DFT results

Crystal	Case	Method	Remark	Charge state with the lowest formation energy at every Fermi level in the Si0.25Ge0.75 gap [e]
Ge dangling bond (backed by two Ge and one Si) with N in place of the Ge near the interface of SiO2 on relaxed Si0.25Ge0.75(001)	depth in Si0.25Ge0.75 = 0.5 Å, relative to interface 2	hybrid DFT (HSE06)	one site in one model; shallow levels aren't counted	0.00